First-principles data

We ran r²SCAN on r²SCAN+rVV10 geometries on a Cl atom (bonded to Mo, and to Si of the surface) of intact adsorbed MoOCl4 on dried non-crystalline SiO2 with strained, surface-exposed Si and free OH at an areal density of 1.4 nm⁻² (coverage 0.69 × 10¹⁴ cm⁻²) (remark: one small patch, and a learned potential made the glass; the surface is metastable, as it has a lower form; at best metastable, as a reacted form is lower) and found that its Cl Bader charge (ground state) is -0.61 e, its Bader charge on core-ionised Cl, counting the hole's positive charge is 0.03 e and its gain in QTAIM electron population of the adsorbate due to the core hole (exaggerates the charge transfer) is 0.16.
We ran r²SCAN-D4/SMD//B3LYP-D4 on the aqueous cleavage of the Si-O bond of Si(OPO(OH)2)(OSiH3)2-OSiH3 (a cluster model of SiO2) by OH⁻ (plus 3 explicit H2O, etchant conc. 1 M, proceeding associatively) (remark: this method missed its lab check; the change with temperature is unreliable) and found that its common logarithm of the transition-state theory (TST) rate per bond per second in 1 molar etchant at 80 °C is 6.8.
When a La-on-Zr substitution in monoclinic zirconium(IV) oxide (P21/c, monoclinic) (charge +1, spin 1, about C1 symmetry, nucleus: Zr with 7 O at 2.05 to 2.21 Å, 2.05 Å from the atom with the most spin) is calculated with r²SCAN on HSE06 geometries (remark: a lower, rearranged state exists; the isotropic part lacks core polarization; in a test radical the isotropic part was over 25% off the all-electron value), the b(⁹¹Zr) (axial hf coupling, A∥ = a + 2b) is -0.30 MHz.
When a F-on-O substitution neighboring a Si-site vacancy in sinoite (disilicon dinitride oxide) (charge -2, spin 1/2, about C1 symmetry, nucleus: Si with 3 N at 1.63 to 1.79 Å and 1 O at 1.66 Å, 4.46 Å from the atom with the most spin) is calculated with DD-PBE0 on HSE06 geometries, the spin-up minus spin-down electron count in the atom's Voronoi cell is 0.004 electrons.
When the reaction SiHCl3(g) + SiH2Cl2(g) → SiHCl2SiHCl2(g) + HCl(g) is calculated with PW6B95-D3(BJ)//ωB97X-D3(BJ) (remark: not checked against measurements), the heat of reaction ΔH at 298 K is 96.8 kJ mol⁻¹.
We ran HISS on a Bi-on-In substitution in cubic diindium trioxide (In site with 6 O ligands, mean bond length 2.19 Å, net spin moment 0 μB when the charge is +2 and 1 μB when it is +1, metastable geometry at charge +2) (remark: the host also self-traps holes; from an extrapolated curve; such barriers missed their lab check, and real ones can be far lower) and found that its Marcus hole-capture barrier, q = +1 is 0.27 eV.
When the [Zn(CH2N5)2(H2O)4] species in an aqueous medium (octahedral, singlet, ligand bound by 2 ring N; ligand, in any protonation state: 5-aminotetrazolate) is calculated with ωB97M-V/SMD//B3LYP-D4 with 12 explicit outer waters, the intrinsic atomic orbital charge summed over the explicit outer waters is -0.13 e.
We ran RPBE//rev-vdW-DF2 on Ir(MeCp)(chd) adsorbed on Ir(111) precovered with 1.2 (MeCp) per nm² (1.61 nm² cell, chd: 1,3-cyclohexadiene) (remark: the same calculation in rev-vdW-DF2 missed its lab check on clean surfaces) and found that its chemisorption or physisorption energy (negative if bound) is 0.41 eV.